Calculated properties

[DFT-r2SCAN] ZrOTe (space group P4/nmm) (remark: without LO-TO splitting): highest phonon wavenumber at q = 0 (without LO–TO splitting) = 546 cm⁻¹
[EAM (force field)] TiPt5 (space group Cmmm): wavenumber of the lowest-lying optical phonon at the Brillouin zone centre (negative if imaginary) = 81.82 cm⁻¹
[DFT-r2SCAN] ScNiAs (space group F-43m), -0.5% biaxial strain in the (001) plane: crystal density = 6.120 g cm⁻³, nearest-neighbor distance averaged over all atoms = 2.506 angstrom, smallest first-neighbour distance of arsenic = 2.506 angstrom, maximum distance from As to its first-shell neighbors = 2.506 angstrom, out-of-plane strain normal to (001) = 0.368 %
[AM05] YSi2 (space group P6/mmm), -0.8% uniaxial strain along [0001]: mean density of states in a window of roughly ±0.2 eV centred on E_F = 0.578 states/eV per atom, average Fermi velocity = 7.028 10⁵ m/s
[DFT-PBEsol] MoAuAl (space group I4mm): compression modulus = 189 GPa
[DFT-r2SCAN] CdPbSe2 (space group C2/m): cell volume per atom = 26.2 Å^3/atom
[DFT (LDA)] CuO (space group P3m1): mean density of states in a window of roughly ±0.4 eV centred on E_F = 1.110 states/eV per atom
[SCAN0] AgAlGeSe4 (space group I-4): theoretical E_g = 3.36 eV; vs experimental value: AgAlGeSe4 (phase not stated): band gap = 2.02 eV
[DFT-HSE06] FeSn2 (space group P4/mmm): mean density of states in a window of roughly ±0.4 eV centred on E_F = 0.254 states/eV per atom, spin polarisation of the electronic states near the Fermi level = 28.97 %, max. Γ phonon freq. (computed cell) = 195.9 cm⁻¹, largest local magnetic moment (spin contribution) = 2.705 Bohr magnetons; vs experimental value: FeSn2 (tetragonal, I4/mcm): ordered moment = 1.6 μB (for Fe, neutron diffraction)
[SG4] BaMgRh2N2 (space group P4/mmm): mean density of states in a window of roughly ±0.2 eV centred on E_F = 0.401 states/eV per atom
[r2SCAN-L] HfCoNiSi3 (space group R3m): ΔE_f = -0.42 eV atom⁻¹
[SCAN] ordered YZrGe0.5Si0.5 (space group P4mm): mean density of states in a window of roughly ±0.2 eV centred on E_F = 0.754 states/eV per atom
[DFT-r2SCAN] Ga2AlN3 (space group P31m): ΔE_f = -0.98 eV atom⁻¹
[AM05] Zr3PtNi2Zn3 (space group P-62m): mean density of states in a window of roughly ±0.2 eV centred on E_F = 0.697 states/eV per atom
[r2SCAN+D4] Be3As2 (space group P63/mmc) (remark: without LO-TO splitting): highest phonon wavenumber at q = 0 (without LO–TO splitting) = 656 cm⁻¹
[DFT-PBEsol] ordered CuIn0.5Ga0.5O2 (space group Pmma): cell volume per atom = 12.3 Å^3/atom
[PBEsol+DMFT] MgRhNi2C (space group P4/mmm): max. long-lived d moment (PM state) = 0.087 Bohr magnetons, max. d-shell μ_inst = 1.173 Bohr magnetons, mass enhancement factor = 1.256
[SCAN] Hf3Rh2Pt (space group P4/mmm) (remark: doubtful: it includes the strain energy of another functional's geometry): ΔE_f = -1.03 eV atom⁻¹
[r2SCAN+D3(BJ)-ATM] Ba3Hf2O7 (space group I4/mmm), +1.5% biaxial strain in the (100) plane (remark: without LO-TO splitting): highest phonon wavenumber at q = 0 (without LO–TO splitting) = 647 cm⁻¹
[DFT-PBEsol] GaNbO4 (space group F-43m) (remark: doubtful): orientationally averaged effective hole mass (harmonic average) = 3.808 m_0
[r2SCAN+SOC] Ba3Sr4O7 (space group Immm), -2.4% uniaxial strain along [001]: theoretical E_g^dir = 2.801 eV
[DFT-r2SCAN] AlBiTe2 (space group C2/c): theoretical E_g = 0.00 eV
[DFT-r2SCAN] Hf2NiSn3 (space group R-3m), on the lattice of Hf2NiAl3: wavenumber of the lowest-lying optical phonon at the Brillouin zone centre (negative if imaginary) = -42.62 cm⁻¹
[DFT-PBEsol] fergusonite LuNbO4 (space group C2/c), +1% biaxial strain in the (001) plane (remark: without LO-TO splitting): highest phonon wavenumber at q = 0 (without LO–TO splitting) = 793 cm⁻¹